{"formula": "alpha-Al2O3", "sg": "R-3c", "case": "interstitial O next to interstitial O, charge -1, spin 1/2, about C1 symmetry, nucleus: O with 4 Al at 1.81 to 2.03 Å, 4.05 Å from the atom with the most spin", "xc": "HSE06", "remark": "this charge is never the stable one", "¹⁷O isotropic hyperfine coupling constant [MHz]": -24.6, "anisotropic ¹⁷O hyperfine coupling constant b (A∥ = a + 2b) [MHz]": -6.61, "e²qQ/h for ¹⁷O [MHz]": 1.93, "asymmetry of the EFG tensor": 0.72, "atomic spin population (Voronoi partitioning) [electrons]": 0.036, "N_s↑ − N_s↓ in the atom's PAW sphere [electrons]": 0.003}
{"formula": "monoclinic HfO2", "case": "ruthenium interstitial defect (Ru_{i}), charge +3, spin 1/2, about Ci symmetry, nucleus: O with 4 Hf at 2.15 to 2.71 Å and 1 Ru at 2.18 Å, 2.18 Å from the atom with the most spin, mean of 2 alike", "xc": "DD-PBE0 on HSE06 geometries", "¹⁷O isotropic hyperfine coupling constant [MHz]": -0.01, "anisotropic ¹⁷O hyperfine coupling constant b (A∥ = a + 2b) [MHz]": -1.82, "e²qQ/h for ¹⁷O [MHz]": -5.52, "atomic spin population (Voronoi partitioning) [electrons]": 0.001}
{"formula": "IGZO (InGaZnO4)", "sg": "P2/m, #10", "case": "Tc substituting for Ga, Ga and Zn ordered in rows, charge +3, spin 1/2, about Cs symmetry, nucleus: O with 1 Tc at 1.84 Å and 3 In at 2.34 to 2.38 Å, 1.84 Å from the atom with the most spin", "xc": "r²SCAN on HSE06 geometries", "remark": "in a test radical the isotropic part was over 25% off the all-electron value", "¹⁷O isotropic hyperfine coupling constant [MHz]": -9.24, "anisotropic ¹⁷O hyperfine coupling constant b (A∥ = a + 2b) [MHz]": -14.9}
{"formula": "anatase TiO2", "sg": "I41/amd", "case": "Cu on Ti's site, charge +1, spin 2, about Cs symmetry, nucleus: O with 2 Ti at 1.89 to 1.96 Å and 1 Cu at 1.95 Å, 1.95 Å from the atom with the most spin, mean of 2 alike", "xc": "HSE06", "remark": "a lower, rearranged state exists", "¹⁷O isotropic hyperfine coupling constant [MHz]": -19.5, "anisotropic ¹⁷O hyperfine coupling constant b (A∥ = a + 2b) [MHz]": -5.73, "e²qQ/h for ¹⁷O [MHz]": -3.96, "asymmetry of the EFG tensor": 0.21, "atomic spin population (Voronoi partitioning) [electrons]": 0.153, "N_s↑ − N_s↓ in the atom's PAW sphere [electrons]": 0.010}
{"formula": "sinoite (Si2N2O)", "case": "oxygen–hydrogen defect pair (O_{N}–H_{i}), charge -1, spin 1/2, about C1 symmetry, nucleus: O with 2 Si at 1.66 to 1.76 Å, 1.76 Å from the atom with the most spin", "xc": "r²SCAN on HSE06 geometries", "remark": "this charge is never the stable one; in a test radical the isotropic part was over 25% off the all-electron value", "¹⁷O isotropic hyperfine coupling constant [MHz]": -97.7, "anisotropic ¹⁷O hyperfine coupling constant b (A∥ = a + 2b) [MHz]": -33.5}
{"formula": "α-quartz GeO2", "case": "vacancy–hydrogen defect pair (V_{O}–H_{i}), charge 0, spin 1/2, about C1 symmetry, nucleus: O with 2 Ge at 1.73 to 1.78 Å, 3.97 Å from the atom with the most spin", "xc": "r²SCAN on HSE06 geometries", "remark": "this charge is never the stable one; in a test radical the isotropic part was over 25% off the all-electron value", "¹⁷O isotropic hyperfine coupling constant [MHz]": -63.2, "anisotropic ¹⁷O hyperfine coupling constant b (A∥ = a + 2b) [MHz]": -10.8}
{"formula": "quartz (SiO2)", "sg": "P3221, trigonal", "case": "aluminum–arsenic defect pair (Al_{Si}–As_{Si}), charge -1, spin 1/2, about C1 symmetry, nucleus: O with 2 Si at 1.62 Å, 4.19 Å from the atom with the most spin", "xc": "DD-PBE0 on HSE06 geometries", "remark": "this charge is never the stable one", "¹⁷O isotropic hyperfine coupling constant [MHz]": -3.80, "anisotropic ¹⁷O hyperfine coupling constant b (A∥ = a + 2b) [MHz]": -2.23, "e²qQ/h for ¹⁷O [MHz]": -5.04, "atomic spin population (Voronoi partitioning) [electrons]": 0.011}
{"formula": "4H-SiC", "case": "arsenic–oxygen defect pair (As_{Si}–O_{i}), 4H polytype, charge 0, spin 1/2, on the quasi-cubic site of Si, about C1 symmetry, nucleus: O with 1 C at 1.38 Å and 2 Si at 1.63 to 2.06 Å, part of the defect, 1.63 Å from the atom with the most spin", "xc": "r²SCAN on HSE06 geometries", "remark": "this charge is never the stable one; probably depends on the cell's size; in a test radical the isotropic part was over 25% off the all-electron value", "¹⁷O isotropic hyperfine coupling constant [MHz]": -39.9, "anisotropic ¹⁷O hyperfine coupling constant b (A∥ = a + 2b) [MHz]": -0.41}
{"formula": "bixbyite In2O3", "sg": "Ia-3, cubic", "case": "lithium-for-indium substitution (Li_{In}), charge -1, spin 1/2, on the In site with 6 O at a mean 2.19 Å, about C1 symmetry, nucleus: O with 3 In at 2.17 to 2.28 Å, with the most spin", "xc": "PBEsol on HSE06 geometries", "remark": "this charge is never the stable one", "¹⁷O isotropic hyperfine coupling constant [MHz]": -23.3, "anisotropic ¹⁷O hyperfine coupling constant b (A∥ = a + 2b) [MHz]": -86.1, "e²qQ/h for ¹⁷O [MHz]": -7.08, "atomic spin population (Voronoi partitioning) [electrons]": 0.588}
{"formula": "MgO", "case": "nitrogen-for-oxygen substitution (N_{O}), charge +1, spin 1, about D3d symmetry, nucleus: O with 6 Mg at 2.09 to 2.11 Å, 5.94 Å from the atom with the most spin, mean of 6 alike", "xc": "DD-PBE0 on HSE06 geometries", "¹⁷O isotropic hyperfine coupling constant [MHz]": -0.16, "anisotropic ¹⁷O hyperfine coupling constant b (A∥ = a + 2b) [MHz]": -0.23, "e²qQ/h for ¹⁷O [MHz]": -0.14, "atomic spin population (Voronoi partitioning) [electrons]": 0.002}
{"formula": "ZnO", "case": "fluorine–vacancy defect pair (F_{O}–V_{Zn}), charge +1, spin 1, about Cs symmetry, nucleus: O with 3 Zn at 1.90 Å, 3.43 Å from the atom with the most spin", "xc": "DD-PBE0 on HSE06 geometries", "¹⁷O isotropic hyperfine coupling constant [MHz]": -5.85, "anisotropic ¹⁷O hyperfine coupling constant b (A∥ = a + 2b) [MHz]": -5.07, "e²qQ/h for ¹⁷O [MHz]": 2.28, "atomic spin population (Voronoi partitioning) [electrons]": 0.068}
{"formula": "beta-Ga2O3", "sg": "C2/m, monoclinic", "case": "vacancy on the oxygen sublattice (V_{O}), charge +1, spin 1/2, on the O site with 3 Ga at a mean 1.91 Å, about Cs symmetry, nucleus: O with 4 Ga at 1.92 to 2.09 Å, 4.23 Å from the atom with the most spin", "xc": "r²SCAN on HSE06 geometries", "remark": "this charge is never the stable one; in a test radical the isotropic part was over 25% off the all-electron value", "¹⁷O isotropic hyperfine coupling constant [MHz]": -25.2, "anisotropic ¹⁷O hyperfine coupling constant b (A∥ = a + 2b) [MHz]": -2.52}